Simulation summary

Formula  Symmetry  Theory  Volume-normalized absorption cross section of a small nanosphere in water (400–700 nm) [μm²/μm³]  Volume-normalized absorption cross section of a small nanosphere in water (700–1350 nm) [μm²/μm³]
monoclinic ScTa₂S₆  C2/m, monoclinic  r²SCAN+rVV10  13  5.4
tetragonal LaYCu₄Sn₄  P4mm, tetragonal  DFT-r2SCAN  15  6.7